First-principles data

* cubic AgBC4N4 (P-43m): at 1550 nm, r²SCAN carried to HSE06's gap by Miller's rule NLO coefficient d at 1550 nm for parallel fundamental and second-harmonic polarizations in the optimum orientation 4.35 pm/V, orientationally averaged second-order non-linear coefficient d for a 1550 nm pump 3.18 pm/V, nonlinear optical figure of merit d²/n³ for phase matching at 1550 nm 0.00 pm²/V², maximum phase-matched d_eff at 1550 nm 0.00 pm/V
* trigonal cesium strontium bismuth chloride CsSrBiCl6 (P312): at 1550 nm, r²SCAN carried to HSE06's gap by Miller's rule NLO coefficient d at 1550 nm for parallel fundamental and second-harmonic polarizations in the optimum orientation 0.19 pm/V, orientationally averaged second-order non-linear coefficient d for a 1550 nm pump 0.13 pm/V, nonlinear optical figure of merit d²/n³ for phase matching at 1550 nm 0.01 pm²/V², maximum phase-matched d_eff at 1550 nm 0.16 pm/V